zirconium triselenide (#63) (at a pressure of 3 GPa) was studied in r²SCAN+D3(BJ), where its longest Zr bond length in the first coordination shell equals 2.826 Å and its ΔV/V<sub>0</sub> equals -6.446 %.
NaLiMgZrSe4 (P2/m) (-1% uniaxial strain along [100]) was studied in HSE06, where its longest Zr bond length in the first coordination shell equals 2.725 Å and its mean ε<sub>trans</sub> equals 0.231 %.
Within r²SCAN+D3(BJ), Hf4ZrTiS2Se10 (P1) is found to have a longest Zr bond length in the first coordination shell of 2.688 Å.
the hafnium zirconium boride HfZrB (#10) (under biaxial strain of -1.6% in the (001) plane) was studied in r²SCAN, where its longest Zr bond length in the first coordination shell equals 3.270 Å and its lattice strain perpendicular to the (001) planes equals 0.919 %.
Within r²SCAN, ZrCoGe (Pnma) (+2% uniaxial strain along [010]) is found to have a longest Zr bond length in the first coordination shell of 3.510 Å and a mean ε<sub>trans</sub> of -0.611 %.
Hf2ZrTiN4 (C2/m) (-2% uniaxial strain along [100]) was studied in r²SCAN, where its longest Zr bond length in the first coordination shell equals 2.265 Å and its mean ε<sub>trans</sub> equals 0.553 %.
Within r²SCAN, Zr4Ti2BSb2 (Amm2) (-1% biaxial strain in the (100) plane) is found to have a longest Zr bond length in the first coordination shell of 3.093 Å and a lattice strain perpendicular to the (100) planes of 0.861 %.
Within PBEsol, Zr2TiBi (Cmcm) (-1.5% uniaxial strain along [001]) is found to have a longest Zr bond length in the first coordination shell of 3.395 Å and a mean ε<sub>trans</sub> of 0.691 %.
Within r²SCAN, the Zr-In-Al-Ga compound Zr<sub>4</sub>In<sub>2</sub>AlGa (#65) (under biaxial strain of +1% in the (001) plane) is found to have a longest Zr bond length in the first coordination shell of 3.116 Å and a lattice strain perpendicular to the (001) planes of -0.585 %.
Within r²SCAN, the zirconium molybdenum silicide ZrMoSi (#62) is found to have a longest Zr bond length in the first coordination shell of 3.089 Å.
Within r²SCAN, the zirconium iridium silicide ZrIr<sub>2</sub>Si (#63) is found to have a longest Zr bond length in the first coordination shell of 3.241 Å.
the hafnium zirconium oxide Hf<sub>3</sub>ZrO<sub>8</sub> (#38) (under biaxial strain of +1% in the (001) plane) was studied in r²SCAN, where its longest Zr bond length in the first coordination shell equals 2.081 Å and its lattice strain perpendicular to the (001) planes equals -0.416 %.